Computed values

Q: What does r2SCAN shifted to the HSE06 gap give for Rb3Ca2RhO6 in No. 12?
A: The refractive index at 589 nm is 1.04 and the direct absorption coefficient at 589 nm is 5.7 per μm.

Q: What does r2SCAN shifted to the HSE06 gap + spin-orbit coupling give for K2HfSnTe4 in P2/m?
A: The refractive index at 589 nm is 2.69.

Q: What does r2SCAN+rVV10 shifted to the HSE06 gap give for CuI2Br4 in No. 1?
A: The refractive index at 589 nm is 2.93.

Task: estimate the r2SCAN+U+rVV10 shifted to the HSE06 gap result for InCrF3 in No. 2.
Answer: refractive index at 589 nm 4.56 and refractive-index anisotropy at 589 nm 7.080

Q: What does r2SCAN+U shifted to the HSE06 gap give for Li2FeCl4 in Cmmm?
A: The na(589 nm) is 1.78, the index of refraction along b at a wavelength of 589 nm is 1.81 and the index of refraction for c-polarized light (589 nm) is 1.81.

Task: estimate the r2SCAN shifted to the HSE06 gap result for YTiIrO6 in No. 15.
Answer: refractive index at 589 nm 1.75

Q: What does r2SCAN+U shifted to the HSE06 gap give for Ba2Ce2O5 in No. 12?
A: The refractive index for 589 nm light polarised at an angle of 10° to the a-axis is 1.99, the index of refraction along b at a wavelength of 589 nm is 2.04 and the refractive index (589 nm, 45° from c) is 2.07.

Q: What does r2SCAN+rVV10 shifted to the HSE06 gap give for Rb2U2SnTe6 in No. 12?
A: The refractive index at 589 nm is 1.78.

Task: estimate the r2SCAN+rVV10 shifted to the HSE06 gap result for C14H11N3S2 in No. 2.
Answer: refractive index at 589 nm 2.15

Task: estimate the r2SCAN shifted to the HSE06 gap result for Mg3MoN3 in No. 63.
Answer: refractive index at 589 nm 2.56

Q: What does r2SCAN shifted to the HSE06 gap give for Ra2CdReO6 in No. 225?
A: The refractive index at 589 nm is 0.72.

Task: estimate the r2SCAN+rVV10 shifted to the HSE06 gap result for C6N2Se2S2Cl2 in No. 14.
Answer: refractive index at 589 nm 1.60

Task: estimate the r2SCAN+U shifted to the HSE06 gap result for MgMn4Si8O22 in No. 2.
Answer: refractive index at 589 nm 1.20

Task: estimate the r2SCAN+U shifted to the HSE06 gap result for Ti2TaO6 in No. 102.
Answer: refractive index at 589 nm 2.71 and refractive-index anisotropy at 589 nm 0.054

Task: estimate the r2SCAN+rVV10 shifted to the HSE06 gap result for BaSb in No. 187.
Answer: refractive index at 589 nm 3.17

Task: estimate the r2SCAN+U shifted to the HSE06 gap result for CoRhF6 in No. 5.
Answer: refractive index at 589 nm 0.89

Task: estimate the r2SCAN+rVV10 shifted to the HSE06 gap result for C24H20FeN10O2 in No. 2.
Answer: refractive index at 589 nm 1.82

Q: What does r2SCAN+rVV10 shifted to the HSE06 gap give for Y2OCl3 in C2/m?
A: The refractive index at 589 nm is 2.20.

Task: estimate the r2SCAN+rVV10 shifted to the HSE06 gap result for CeBr3 in No. 63.
Answer: na(589 nm) 1.97, index of refraction along b at a wavelength of 589 nm 1.89 and index of refraction for c-polarized light (589 nm) 1.95
In experiments on CeBr3 (P63/m), the refractive index is 2.09 (at 380 nm) and the refractive index is 1.9 (at 370 nm, at emission peak wavelength).

Q: What does r2SCAN shifted to the HSE06 gap give for Cs3LaF7 in No. 8?
A: The refractive index at 589 nm is 1.39.

Task: estimate the r2SCAN shifted to the HSE06 gap result for Rb2CaPd3F12 in P-1.
Answer: refractive index n for 589 nm light polarised nearly normal to the b–c plane 1.69, refractive index (589 nm, 29° from c) 1.81 and real part of the refractive index at 589 nm with the electric field 56° off the b axis 1.89

Q: What does r2SCAN shifted to the HSE06 gap give for Li4FeN2 in No. 2?
A: The refractive index (589 nm, 7° from c) is 2.46, the real part of the refractive index at 589 nm with the electric field 10° off the b axis is 2.92 and the refractive index n for 589 nm light polarised nearly normal to the b–c plane is 3.60.

Task: estimate the r2SCAN shifted to the HSE06 gap result for AgTcO4Br in No. 12.
Answer: refractive index at 589 nm 2.94

Q: What does r2SCAN+rVV10 shifted to the HSE06 gap give for Sr3SnTe4 in No. 123?
A: The refractive index at 589 nm is 2.46.